Simulation summary

Within DFT (r2SCAN), tetragonal intermetallic YHf4Mn5 [No. 123] is found to have a density of states within about 0.2 eV of the Fermi level of 0.768 states/eV per atom, a spin polarisation near the Fermi level of -51.38 % and a largest spin moment on one atom of 3.619 μB. A sheet of Ti4Se3Te5 was studied in r²SCAN+rVV10, where its density of states within about 0.2 eV of the Fermi level equals 0.364 states/eV per atom. Within BEEF-vdW, rhombohedral Zr4SiN5 [No. 166] (remark: doubtful) is found to have a density of states within about 0.2 eV of the Fermi level of 0.383 states/eV per atom. Within DFT-PBEsol, TiPdGe [P-62m] (+2.4% uniaxial strain along [0001], other dimensions held) is found to have a density of states within about 0.2 eV of the Fermi level of 0.583 states/eV per atom, an energy relative to the unstrained cell of 5.827 meV/atom and a uniaxial stress, positive in tension of 4.817 GPa. BaCu2P2 [P4/nmm] (-1.5% biaxial strain in the (001) plane) was studied in DFT-PBEsol, where its density of states within about 0.2 eV of the Fermi level equals 0.366 states/eV per atom and its mean in-plane stress, positive in tension equals -2.261 GPa. Within DFT-PBEsol, cubic Fe6Al2O (iron aluminum oxide) [No. 225] (spins parallel) is found to have a density of states within about 0.2 eV of the Fermi level of 1.204 states/eV per atom and a largest spin moment on one atom of 1.335 μB. Within DFT-PBEsol, orthorhombic CaCe3Se4 (calcium cerium selenide) [No. 65] is found to have a density of states within about 0.2 eV of the Fermi level of 2.975 states/eV per atom, a spin polarisation near the Fermi level of 72.71 %, a shear modulus (Hill average) of 40.58 GPa, a Young's modulus (Hill average) of 101.2 GPa, a largest spin moment on one atom of 0.888 μB and a Poisson's ratio (Hill average) of 0.247. Within DFT (LDA), hexagonal CrC2 (chromium carbide) [No. 191] (on the lattice of CrB2) is found to have a density of states within about 0.2 eV of the Fermi level of 0.792 states/eV per atom, a mean Fermi velocity of 4.036 10⁵ m/s, a spin polarisation near the Fermi level of 31.63 %, a largest spin moment on one atom of 1.518 μB, a magnetocrystalline anisotropy (positive for an easy axis) of -0.017 meV/atom and a magnetocrystalline anisotropy per volume (positive for an easy axis) of -0.374 MJ/m³.